Q: What does HSE06 on r2SCAN+rVV10 geometries give for Ca$_{5}$Zr$_{4}$O$_{13}$ in the Ruddlesden-Popper structure (at zero stress) (remark: not checked against measurements)?
A: The energy relative to 4 perovskite CaZrO3 + 1 rock-salt CaO is 189.8 meV per formula unit.